Calculated properties

According to DFT (PBEsol), Hf-substituted perovskite SrTiO$_3$ (3 Hf on Ti sites per 8 formula units) (single stress-free SQS cell, P1) (remark: not checked against measurements) has a minimum Γ-point optical phonon wavenumber (40-atom cell, without LO/TO splitting) of 46 1/cm and a frequency of the highest zone-center optical mode (40 atoms per cell, no LO/TO splitting) of 842 1/cm. At the DFT (PBEsol) level, Sr-doped, O-deficient anatase TiO$_2$ (1 Sr_Ti + 1 V_O in 12 f.u.) (lowest-energy configuration found, zero stress, space group P1) (remark: not checked against measurements; the anatase cell is partly reconstructed) shows a minimum Γ-point optical phonon wavenumber (35-atom cell, without LO/TO splitting) of 61 1/cm and a frequency of the highest zone-center optical mode (35 atoms per cell, no LO/TO splitting) of 904 1/cm. At the DFT (PBEsol) level, perovskite-phase BaSnO$_3$ ((110)-oriented film under -2% biaxial strain, space group Imma) (remark: not checked against measurements; functionals give different space groups) shows a minimum Γ-point optical phonon wavenumber (20-atom cell, without LO/TO splitting) of 76 1/cm and a frequency of the highest zone-center optical mode (20 atoms per cell, no LO/TO splitting) of 760 1/cm. According to DFT (PBEsol), Y/P co-substituted anatase TiO$_2$ with 1 Y and 1 P on the Ti sublattice per 8 f.u. (most stable of the configurations tested, unstressed, monoclinic Cm) (remark: not checked against measurements; the anatase cell is partly reconstructed) has a minimum Γ-point optical phonon wavenumber (24-atom cell, without LO/TO splitting) of 62 1/cm and a frequency of the highest zone-center optical mode (24 atoms per cell, no LO/TO splitting) of 968 1/cm. According to DFT (PBEsol), perovskite CaZrO3 ((001) film at -3% biaxial strain, space group P21/m) (remark: not checked against measurements) has a minimum Γ-point optical phonon wavenumber (20-atom cell, without LO/TO splitting) of 69 1/cm and a frequency of the highest zone-center optical mode (20 atoms per cell, no LO/TO splitting) of 794 1/cm. According to DFT (PBEsol), anatase TiO2 with 2 Mg for Ti and 4 Ta for Ti in 12 formula units (lowest arrangement found, stress-free, space group P-1) (remark: not checked against measurements) has a minimum Γ-point optical phonon wavenumber (36-atom cell, without LO/TO splitting) of 71 1/cm and a frequency of the highest zone-center optical mode (36 atoms per cell, no LO/TO splitting) of 868 1/cm. At the DFT (PBEsol) level, a coherent rutile TiO$_2$/ZrO$_2$ multilayer with periodic (100) stacking (repeated bilayer of 2 and 2 cation planes, free of stress, monoclinic space group Pc) (remark: not checked against measurements) shows a minimum Γ-point optical phonon wavenumber (24-atom cell, without LO/TO splitting) of 88 1/cm and a frequency of the highest zone-center optical mode (24 atoms per cell, no LO/TO splitting) of 813 1/cm. At the DFT (PBEsol) level, anatase TiO$_2$:La,H (2 La replacing Ti, 2 interstitial H, 8-formula-unit cell) (lowest-energy arrangement identified, zero stress, space group P$\bar{1}$) (remark: not checked against measurements; the anatase cell is partly reconstructed) shows a minimum Γ-point optical phonon wavenumber (26-atom cell, without LO/TO splitting) of 59 1/cm and a frequency of the highest zone-center optical mode (26 atoms per cell, no LO/TO splitting) of 3469 1/cm. According to DFT (PBEsol), Bi/Ta co-substituted anatase TiO$_2$ with 1 Bi and 1 Ta on the Ti sublattice per 8 f.u. (lowest-energy configuration found, zero stress, space group P1) (remark: not checked against measurements) has a minimum Γ-point optical phonon wavenumber (24-atom cell, without LO/TO splitting) of 47 1/cm and a frequency of the highest zone-center optical mode (24 atoms per cell, no LO/TO splitting) of 908 1/cm. At the DFT (PBEsol) level, rutile TiO2 with 2 Al for Ti and 1 O vacancy in 8 formula units (lowest arrangement found, (101) film at -1% biaxial strain, space group P1) (remark: not checked against measurements) shows a minimum Γ-point optical phonon wavenumber (23-atom cell, without LO/TO splitting) of 94 1/cm and a frequency of the highest zone-center optical mode (23 atoms per cell, no LO/TO splitting) of 860 1/cm. At the DFT (PBEsol) level, rutile-type TiO$_2$ with 1 Si substituted for Ti per 8 formula units ((101) film coherently strained to SnO$_2$, space group P1) (remark: not checked against measurements) shows a minimum Γ-point optical phonon wavenumber (24-atom cell, without LO/TO splitting) of 70 1/cm and a frequency of the highest zone-center optical mode (24 atoms per cell, no LO/TO splitting) of 816 1/cm. According to DFT (PBEsol), the RP-type layered perovskite Sr$_2$TiO$_4$ ((001) epitaxial film at a biaxial misfit strain of +1%, I4/mmm phase) (remark: not checked against measurements) has a minimum Γ-point optical phonon wavenumber (28-atom cell, without LO/TO splitting) of 57 1/cm and a frequency of the highest zone-center optical mode (28 atoms per cell, no LO/TO splitting) of 784 1/cm. At the DFT (PBEsol) level, rutile TiO2 with 1 Pb for Ti and 1 O vacancy in 12 formula units (lowest arrangement found, stress-free, space group Pm) (remark: not checked against measurements; the rutile cell is partly reconstructed; the rutile cell can't hold a distortion that may lower it) shows a minimum Γ-point optical phonon wavenumber (35-atom cell, without LO/TO splitting) of 48 1/cm and a frequency of the highest zone-center optical mode (35 atoms per cell, no LO/TO splitting) of 863 1/cm. At the DFT (PBEsol) level, perovskite-phase SrTiO$_3$ (pseudomorphic (111) layer on SrVO$_3$, P$\bar{1}$ symmetry) (remark: not checked against measurements) shows a minimum Γ-point optical phonon wavenumber (20-atom cell, without LO/TO splitting) of 43 1/cm and a frequency of the highest zone-center optical mode (20 atoms per cell, no LO/TO splitting) of 846 1/cm. At the DFT (PBEsol) level, a perovskite BaTiO$_3$ supercell of 8 formula units with 1 O replaced by N and another 1 by F (most stable of the configurations tested, unstressed, monoclinic Cm) (remark: not checked against measurements) shows a minimum Γ-point optical phonon wavenumber (40-atom cell, without LO/TO splitting) of 93 1/cm and a frequency of the highest zone-center optical mode (40 atoms per cell, no LO/TO splitting) of 883 1/cm. According to DFT (PBEsol), MgO (rock salt) ((001) film clamped to the lattice of TiN, space group Fm-3m) (remark: not checked against measurements; functionals give different space groups) has a minimum Γ-point optical phonon wavenumber (16-atom cell, without LO/TO splitting) of 273 1/cm and a frequency of the highest zone-center optical mode (16 atoms per cell, no LO/TO splitting) of 561 1/cm.